Crystal  Case  Functional  Remark  Result
pristine monoclinic ZrO₂(1̄11)  F atom (bonded to C, and to Zr of the surface; one of 2 alike) of intact adsorbed octafluorocyclobutane, at a coverage of 0.75/nm²  r2SCAN on r2SCAN+rVV10 geometries  -  Bader charge of F (ground state) -0.67 e; Bader charge of F (with the core hole, counting its charge) 0.04 e; adsorbate's gain of Bader electrons with the core hole (which overstates the charge transfer) 0.08; range of the initial-state F 1s shifts over the like atoms (highest less lowest) 0.17 eV
Ta(110) with 3.3×10¹⁴ F/cm² on its terrace  etch step *TaOF + *F → TaOF2(g) (the Ta is an adatom, and takes F from the terrace), 1.23 nm² surface cell  RPBE//r2SCAN+rVV10  not checked against measurements; the open-shell product is less sure  reaction energy (to the separated products) 3.52 eV; desorption energy of the gaseous product (from its lowest adsorbed form found) 3.35 eV